* chalcopyrite silver aluminium telluride, +3% biaxial strain in the (100) plane, other dimensions held: HSEsol calculated min. direct gap 1.756 eV [observed: unstrained AgAlTe2 (chalcopyrite, I-42d): band gap = 2.27 eV (300 K)]